First-principles data

monoclinic Sc5YN6 (scandium yttrium nitride) (P2/m) / PBEsol / lowest optical phonon frequency at Γ (imaginary shown as negative) 164.0 cm-1
trigonal SrZrP2O8 (P-3) / r²SCAN / lowest optical phonon frequency at Γ (imaginary shown as negative) -35.05 cm-1
monoclinic CsRbLi2HfSe4 (P2) / PET-OMAD-S+D3(BJ) (machine-learned potential) / lowest optical phonon frequency at Γ (imaginary shown as negative) 39.19 cm-1
orthorhombic Y2HfNiCu2Al3 (Amm2) / PBEsol / lowest optical phonon frequency at Γ (imaginary shown as negative) 102.5 cm-1 / electron-phonon interaction constant lambda 0.509 / electronic MFP λe (T = 300 K) 3.293 nm
Pb2CdI6 (P-31m), -2.25% biaxial strain in the (0001) plane, other dimensions held / r2SCAN+D3(BJ) / lowest optical phonon frequency at Γ (imaginary shown as negative) 19.28 cm-1
monoclinic PdTeO3 (P21/m), under biaxial strain of +0.5% in the (001) plane / rVV10 / lowest optical phonon frequency at Γ (imaginary shown as negative) 85.99 cm-1
trigonal InAlBP3 (P3m1), with the lattice vectors of InAlBAs3 / PBEsol / lowest optical phonon frequency at Γ (imaginary shown as negative) 72.27 cm-1
monoclinic ordered MgScMo0.5W0.5O4 (C2/m), under uniaxial strain of -0.75% in the [010] direction / r²SCAN (remark: not the ground state) / lowest optical phonon frequency at Γ (imaginary shown as negative) -267.4 cm-1